OFR2 run on CsCl-type VRu, ε_[111] = +1.5%, uniaxial finished: density of states within about 0.2 eV of the Fermi level = 1.618 states/eV per atom, mean Fermi velocity = 2.987 10⁵ m/s, energy relative to the unstrained cell = 2.483 meV/atom, uniaxial stress, positive in tension = 3.981 GPa